CaMoF₅ (calcium molybdenum fluoride) (C2/c, no. 15)
functional: r²SCAN+U
K0: 74 GPa

MoTeSe (P6̄m2, no. 187)
functional: r²SCAN+rVV10 shifted to the HSE06 gap
refractive index for 589 nm light polarised normal to the c axis: 4.68
refractive index for 589 nm light polarised parallel to the c-axis: 3.93